DFT results

| formula | case | functional | remark | result |
|---|---|---|---|---|
| previously adsorbate-free (110) face of rutile-structure TiO2 in which 2 chlorine atoms take the place of each of 3.5 oxygen atoms per nm² | 1.15 nm² slab cell | r2SCAN+rVV10 | from a provisional projection; sensitive to the slab's thickness | mean Cl-Ti ICOHP (added Cl bonded to 1 Ti) -4.91 eV; mean Cl-Ti bond order ICOBI (added Cl bonded to 1 Ti) 1.06 |
| rearranged form of bare C54-TiSi2(001), after adsorbing 0.6 Cl per nm² | 1.57 nm² slab cell | r2SCAN+rVV10 | a rebuilt layer, which a real surface needn't reach; from a provisional projection | mean Cl-Ti ICOHP (added Cl bonded to 2 Ti) -2.80 eV; mean Cl-Ti bond order ICOBI (added Cl bonded to 2 Ti) 0.45 |